r2SCAN with spin-orbit coupling predicts that In4Zn5As4Te5 in Imm2 has a r²SCAN spin-splitting energy ΔE at the VBM of 0.000 meV, a VBM k-linear spin-splitting strength (r2SCAN+SOC) of 0.05 eV Å, a proportion of Rashba-type spin texture at the VB edge calculated with r²SCAN of 0.00 %, a r2SCAN spin splitting at the conduction band minimum of 0.000 meV and a linear spin-splitting coefficient at the conduction band minimum (r2SCAN) of 0.01 eV Å.

r2SCAN with spin-orbit coupling gives Hg2AgBa2CsTe2Se2F2 in Cm a r²SCAN spin-splitting energy ΔE at the VBM of 61 meV, a VBM k-linear spin-splitting strength (r2SCAN+SOC) of 0.85 eV Å, a proportion of Rashba-type spin texture at the VB edge calculated with r²SCAN of 50 %, a fraction of the valence-band-edge spin texture along a single axis (r2SCAN) of 100 % and an overall proportion of VBM spin polarization along one axis from r2SCAN of 100 %.

r2SCAN with spin-orbit coupling gives Rb4La4Ta6ReSbO28 in P1 a r²SCAN spin-splitting energy ΔE at the VBM of 0.000 meV, a VBM k-linear spin-splitting strength (r2SCAN+SOC) of 0.06 eV Å, a proportion of Rashba-type spin texture at the VB edge calculated with r²SCAN of 45 %, a fraction of the valence-band-edge spin texture along a single axis (r2SCAN) of 95 % and an overall proportion of VBM spin polarization along one axis from r2SCAN of 95 %.

r2SCAN with spin-orbit coupling predicts that Hg2GeTe4 in I-4 has a r²SCAN spin-splitting energy ΔE at the VBM of 8 meV, a VBM k-linear spin-splitting strength (r2SCAN+SOC) of 0.76 eV Å, a proportion of Rashba-type spin texture at the VB edge calculated with r²SCAN of 0.00 %, a r2SCAN spin splitting at the conduction band minimum of 2 meV and a linear spin-splitting coefficient at the conduction band minimum (r2SCAN) of 0.46 eV Å.

r2SCAN with spin-orbit coupling gives MgCsSiTe3 in P-31m a r²SCAN spin-splitting energy ΔE at the VBM of 0.000 meV, a VBM k-linear spin-splitting strength (r2SCAN+SOC) of 0.00 eV Å, a proportion of Rashba-type spin texture at the VB edge calculated with r²SCAN of 0.00 %, a r2SCAN spin splitting at the conduction band minimum of 0.000 meV and a linear spin-splitting coefficient at the conduction band minimum (r2SCAN) of 0.00 eV Å.